Computed values

[r²SCAN+rVV10] PtSO₄ (Cc, monoclinic): b-axis hole effective mass = 5.9 m_e, hole eff. mass (3° from a) = 6.0 m_e, hole effective mass at 3° from the normal to the ab plane = 36 m_e
[r²SCAN+rVV10] MgCa₂SrBr₈ (P2/m, monoclinic): hole effective mass at 10° from [101] = 1.8 m_e, hole effective mass at 13° from [101̄] = 5.3 m_e, b-axis hole effective mass = 7.8 m_e
[DFT (r2SCAN)] CsK2MnH6 (I4/mmm): effective mass of holes in the a–b plane = 29 m_e, effective hole mass along the crystallographic c axis = 14 m_e
[r²SCAN+rVV10] CrSeBr (Pmmn): b-axis hole effective mass = 0.079 m_e, effective hole mass parallel to a = 3.2 m_e, effective hole mass along the crystallographic c axis = 4.8 m_e
[r²SCAN+U+rVV10] MnTmCsCl₆ (P312, trigonal): effective mass of holes in the a–b plane = 9.7 m_e, effective hole mass along the crystallographic c axis = 19 m_e
[r²SCAN+U] GaNiBi₂O₆ (R3, rhombohedral): effective mass of holes in the a–b plane = 8.3 m_e, effective hole mass along the crystallographic c axis = 2.6 m_e
[DFT (r2SCAN)] V₂TiSrO₈ (P3̄m1, trigonal): effective mass of holes in the a–b plane = 1.4 m_e
[r²SCAN+rVV10] CuLaCaSe₃ (Pnma, orthorhombic): effective hole mass along the crystallographic c axis = 0.40 m_e, effective hole mass parallel to a = 1.0 m_e, b-axis hole effective mass = 1.4 m_e
[DFT (r2SCAN)] CsTlSbF5 (Cmcm): effective hole mass along the crystallographic c axis = 5.1 m_e, effective hole mass parallel to a = 8.1 m_e, b-axis hole effective mass = 22 m_e
[DFT (r2SCAN)] PdZnTeO₆ (P3̄1c, trigonal): effective mass of holes in the a–b plane = 4.8 m_e, effective hole mass along the crystallographic c axis = 2.1 m_e
[DFT (r2SCAN)] Mg3Al14O24 (Cm): b-axis hole effective mass = 4.9 m_e, m_h* (2° from c) = 33 m_e
[r²SCAN+rVV10] Cs3HoY2S6 (C2/m): b-axis hole effective mass = 0.73 m_e, effective hole mass parallel to a = 0.73 m_e, m_h* (⊥ ab plane) = 4.8 m_e
[r²SCAN+rVV10] Sc₂RbBr₆ (C2/m, monoclinic): b-axis hole effective mass = 4.9 m_e, hole effective mass at 4° from [101̄] = 15 m_e
[r²SCAN+rVV10] C₁₅H₁₅NO₃ (P2₁, monoclinic): b-axis hole effective mass = 8.2 m_e, effective hole mass along a direction tilted 2° from the normal to the b–c plane = 26 m_e
[DFT (r2SCAN)] Sr2Pd3O8 (C2/m): hole eff. mass (12° from a) = 2.3 m_e, hole effective mass at 12° from the normal to the ab plane = 5.4 m_e, b-axis hole effective mass = 7.6 m_e
[r²SCAN+rVV10] Sn₂Bi₂S₅ (P3̄m1, trigonal): effective mass of holes in the a–b plane = 0.62 m_e, effective hole mass along the crystallographic c axis = 0.49 m_e
[DFT (r2SCAN)] AgLa₂P₂O (C2/m, monoclinic): b-axis hole effective mass = 0.28 m_e, hole effective mass at 12° from the normal to the ab plane = 0.58 m_e, hole eff. mass (12° from a) = 4.8 m_e
[DFT (r2SCAN)] Cr₂Ca₂CsH₁₁ (I4/mmm, tetragonal): effective mass of holes in the a–b plane = 8.2 m_e
[DFT (r2SCAN)] CeOSe (P4/nmm): effective mass of holes in the a–b plane = 0.32 m_e, effective hole mass along the crystallographic c axis = 0.59 m_e
[r²SCAN+U] Mn₂Ba₄O₇ (Cmce, orthorhombic): b-axis hole effective mass = 1.3 m_e
[DFT (r2SCAN)] Zr₂FeS₄ (Cm, monoclinic): effective hole mass along a direction tilted 18° from the normal to the b–c plane = 0.48 m_e, m_h* (18° from c) = 1.7 m_e, b-axis hole effective mass = 4.9 m_e
[DFT (r2SCAN)] Pa₂MnCdO₈ (C2, monoclinic): hole effective mass at 5° from the normal to the ab plane = 1.7 m_e, hole eff. mass (5° from a) = 14 m_e, b-axis hole effective mass = 17 m_e
[DFT (r2SCAN)] KNaP3 (Fmmm): effective hole mass along the crystallographic c axis = 0.47 m_e, b-axis hole effective mass = 0.63 m_e, effective hole mass parallel to a = 0.77 m_e
[DFT (r2SCAN)] AgCuSr₂P₂ (P6̄m2, hexagonal): effective mass of holes in the a–b plane = 0.16 m_e, effective hole mass along the crystallographic c axis = 1.2 m_e